First-principles data

Ba2ZrNbO6 [P4/mmm], -2.4% biaxial strain in the (100) plane by DFT-PBE -> DOS near EF (about ±0.2 eV) 0.197 states/eV per atom
Ti3VSi4 [Pm] by PET-OMAD-S (machine-learned potential) -> shear modulus (VRH average) 99.62 GPa, aggregate Young's modulus Y (VRH) 245.4 GPa, isotropic Poisson ratio (VRH) 0.232, longitudinal sound speed in the polycrystalline material 7.935 km/s, polycrystalline transverse sound velocity 4.689 km/s, Debye temperature ΘD from the average sound velocity 640.8 K
CuAu-ordered Ga2AsSb [P-4m2] by DFT-PBEsol -> shear modulus (VRH average) 32.66 GPa, aggregate Young's modulus Y (VRH) 82.80 GPa, second-order elastic constant C11 105.7 GPa, second-order elastic constant C12 29.49 GPa, second-order elastic constant C13 43.54 GPa, second-order elastic constant C33 90.31 GPa
GaAlNSb [P3m1] by WC -> DOS near EF (about ±0.2 eV) 0.232 states/eV per atom, average electron speed at the Fermi level 8.892 10⁵ m/s
MnFe2CoNi8 [C2/m], -1% uniaxial strain along [100] by SevenNet-0 (machine-learned potential) -> cell volume per atom 11.1 A^3/atom
HgZn3S4 [P3m1] by DFT-PBE -> cell volume per atom 21.7 A^3/atom
dicalcium ruthenate (Ca2RuO4) [Cmce], +0.75% uniaxial strain along [010] by DFT-PBEsol -> unit-cell edge length a 12.43 Å, lattice parameter b 5.275 Å, c-axis length 5.216 Å, density 4.761 g/cm3, mean NN distance 2.053 Å, distance from oxygen to the closest atom in its first coordination shell 1.917 Å
Pb2ZrTiO6 [Pmm2], -2.25% biaxial strain in the (100) plane by DFT-PBEsol -> calculated direct band gap 2.365 eV
MgNi4S6 [R-3], -1.5% uniaxial strain along [0001] by PET-OMAD-S (machine-learned potential) -> cell volume per atom 14.2 A^3/atom
YLuSc2In2N6 [C2], at 2 GPa by DFT-PBEsol -> calculated direct band gap 1.449 eV
pyrite-type CdSe2 by DFT-PBEsol -> calculated direct band gap 0.743 eV
cubic aluminum antimonide, -3.6% biaxial strain in the (001) plane by DFT (LDA) -> strain energy 20.88 meV per atom, half-trace of the in-plane stress tensor (compression negative) -3.426 GPa
SrPbZr2O6 [Pmm2], -3.6% uniaxial strain along [010] by MACE-MPA-0+D3(BJ) (machine-learned potential) -> cell volume per atom 14.6 A^3/atom
Ca2AgIn [Amm2] by PET-MAD-S 1.6 (machine-learned potential) -> shear modulus (VRH average) 18.68 GPa, aggregate Young's modulus Y (VRH) 47.18 GPa, isotropic Poisson ratio (VRH) 0.263, longitudinal sound speed in the polycrystalline material 3.630 km/s, polycrystalline transverse sound velocity 2.058 km/s, Debye temperature ΘD from the average sound velocity 223.0 K
IrNi3GeSi3 [Pm] by DFT-PBEsol -> DOS near EF (about ±0.2 eV) 0.276 states/eV per atom
rubidium hexafluoroantimonate (RbSbF6) [R-3], on the lattice of CsSbF6 by DFT-PBE -> minimum optical phonon frequency ω_min at the Γ point (imaginary modes negative) 25.34 1/cm
lanthanum chromium triantimonide (LaCrSb3) [Pbcm] by DFT-PBE -> cell volume per atom 25.9 A^3/atom
HgGaSe2 [I-42m] by DFT (LDA) (remark: doubtful: it includes the strain energy of another functional's geometry) -> formation energy per atom -0.26 eV per atom
Si2GeO6 [C222], -1% biaxial strain in the (001) plane by GLLB-SC -> conduction-band effective mass 0.60 m₀
Sn [I4/mmm] by PET-OMAD-S (machine-learned potential) -> shear modulus (VRH average) 13.35 GPa, aggregate Young's modulus Y (VRH) 35.79 GPa, second-order elastic constant C11 51.76 GPa, second-order elastic constant C12 30.17 GPa, second-order elastic constant C13 26.79 GPa, second-order elastic constant C33 65.45 GPa [experiment: Sn (I41/amd): shear modulus 18.4 GPa (cast); Sn (β, I41/amd): Young's modulus 49.9 GPa (293 K)]
Si5C4Ge [I-4], +0.5% biaxial strain in the (001) plane by PET-OMAD-S+D3(BJ) (machine-learned potential) -> cell volume per atom 11.8 A^3/atom
SnMo2Te6 [P-3m1] by DFT (LDA) (remark: doubtful: the average over energy may be far from the value at the Fermi level itself, and can even change the other way) -> DOS near EF (about ±0.2 eV) 0.615 states/eV per atom
Al3P2As [P3m1] by PET-OMat-S (machine-learned potential) -> cell volume per atom 21.7 A^3/atom
CaHfAs2 [R-3m] by MACE-MPA-0 (machine-learned potential) -> second-order elastic constant C44 60.81 GPa, isotropic Poisson ratio (VRH) 0.221, longitudinal sound speed in the polycrystalline material 4.556 km/s, polycrystalline transverse sound velocity 2.725 km/s, Debye temperature ΘD from the average sound velocity 316.2 K